compound & space group & case & theory & remark & result & observed \\
\hline
Ag$_{2}$Os$_{5}$Hf$_{6}$ & I4/mmm & - & DFT (r2SCAN) & - & volume 17.4 Å³/atom & - \\
ZnI$_{2}$ & Ibam & - & HSE06+D3 & - & theoretical least direct gap 4.12 eV; density 4.93 g/cm³; energy above competing phases 30 meV/atom & ZnI2 (I41/acd): band gap = 4.75 eV; ZnI2 (hexagonal): density = 4.74 g/cm³ \\
Al$_{4}$GaRu$_{4}$Ge & P4mm & - & DFT (r2SCAN) & - & bulk modulus 196 GPa & - \\
NiMo$_{3}$Ge$_{4}$ & R3 & - & DFT (PBEsol) & - & shear modulus 88 GPa; Young's modulus 230 GPa & - \\
Y$_{2}$O$_{2}$Te & I4/mmm & - & r²SCAN+rVV10 & - & formation energy -3.30 eV/atom & - \\
Al$_{3}$BN$_{4}$ & Cm & - & DFT (r2SCAN) & - & theoretical band gap 4.51 eV & - \\
ScMgLiTe$_{3}$ & P$\bar{3}$1m & - & hybrid DFT (HSE06) & - & theoretical least direct gap 1.73 eV & - \\
VAl$_{38}$N$_{39}$ & P31m & - & DFT (r2SCAN) & - & bulk modulus 209 GPa & - \\
RbKCuP & Pbcm & (100) surface & r²SCAN+rVV10 & - & semilocal ionisation energy 1.26 eV; semilocal electron affinity -0.07 eV & - \\
Mn5Si3B & Cmc21 & - & DFT (r2SCAN) & - & theoretical band gap 0.00 eV & - \\
Sn$_{3}$Ni$_{2}$Mn$_{2}$ & Pnma & (001) surface & DFT (r2SCAN) & - & surface energy 0.97 J/m2 & - \\
rock-salt LaSb & Fm-3m & (100) surface & r²SCAN+D4 & - & work function 3.87 eV & - \\
InGeSe3 & P-31m & - & r²SCAN+rVV10 & - & formation energy -0.51 eV/atom & - \\
Li1 O4 Rh1 Si1 & Pnma & - & DFT (r2SCAN) & - & formation energy -2.08 eV/atom & - \\
In$_{2}$Be$_{15}$Mg$_{7}$Te$_{24}$ & P1 & carriers: both & HSE06 without spin-orbit coupling, averaged at 300 K, over all directions & - & mean hole mass in HSE06 without spin-orbit coupling 0.72 mₑ & - \\
Nb$_{3}$LiO$_{8}$ & P2$_{1}$/c & - & DFT (r2SCAN) & - & bulk modulus 106 GPa & - \\
ZrSc$_{3}$C$_{3}$ & I4$_{1}$32 & - & DFT (r2SCAN) & the magnetic order is undecided & net magnetic moment 0.14 μB/atom & - \\
Nb$_{5}$HfS$_{8}$ & Pm & - & DFT (r2SCAN) & - & formation energy -1.36 eV/atom & - \\
Ru$_{4}$TiHfGe$_{2}$ & R$\bar{3}$m & - & DFT (r2SCAN) & - & electronic permittivity by r2SCAN 30.47 & - \\
RhAcSi$_{3}$ & C2/m & (31$\bar{6}$) surface & DFT (r2SCAN) & - & surface energy 1.14 J/m2 & - \\
AlP & P4$_{2}$/mnm & (100) surface & band alignment in G0W0 (on r²SCAN's bands) & - & ionisation energy by G0W0 6.77 eV; electron affinity by G0W0 at the most stable face 3.88 eV & - \\
Mo$_{2}$Si$_{2}$Te$_{7}$ & C2 & - & r²SCAN+rVV10 & - & theoretical band gap 1.22 eV & - \\
KCa2Ta3O10 & P21/m & - & DFT (r2SCAN) & - & bulk modulus 87 GPa & - \\
MgPa2O6 & P-31m & - & DFT (r2SCAN) & - & formation energy -3.42 eV/atom & - \\